Computed values

Q: What does r2SCAN meta-GGA give for Sn on Hf's site next to a vacancy of O in monoclinic HfO2 (P21/c) (on the O site with 3 Hf neighbours at a mean 2.08 Å, net spin 0 μB at charge +2 and 1 μB at charge +1, in a metastable form at charge +1) (remark: one charge is never the lowest (negative U); this method missed its lab check)?
A: The E(2+/+) - E_VBM is 2.57 eV and the E_CBM - E(2+/+) is 2.02 eV.